{"formula": "sodium chromium molybdenum oxide (Na₂CrMoO₄)", "sg": "P2/m", "xc": "PBEsol", "remark": "doubtful", "density of states within about 0.4 eV of the Fermi energy [states/eV per atom]": 0.186, "spin polarization P close to the Fermi level [%]": -17.59, "largest on-site spin moment [μB]": 2.127}
{"formula": "hP12-WB₂", "case": "Ga_W, 1 in 16", "xc": "r2SCAN+rVV10", "density of states within about 0.4 eV of the Fermi energy [states/eV per atom]": 0.260}